DFT results

r²SCAN on r²SCAN+rVV10 geometries gives a surface Ir atom (bonded to 9 Ir, and to Si of the adsorbate; 1.2 Å below the adsorbate-free surface's top heavy atom) beside intact adsorbed SiF2 on 0.25 ML O(fcc)/Ir(111)-(2×2) (adsorbate coverage of 0.98 per nm²) (remark: a bond of the surface opens) a Bader charge on Ir in the ground state of -0.57 e and a Bader charge of Ir with the core hole (hole charge included) of -0.68 e.